{"formula": "triclinic MgSnF₄ (11̄0) surface", "sg": "P1̄, #2", "case": "outermost layer half a layer of Sn₂F₂, subsurface F, from the bulk band edges", "xc": "HSE06", "ionization energy [eV]": 6.7}
{"formula": "AgInSeS", "sg": "Cc", "case": "(11-1) surface, ending in S over In, from the bulk band edges", "xc": "r²SCAN+rVV10", "ionization energy [eV]": 5.9}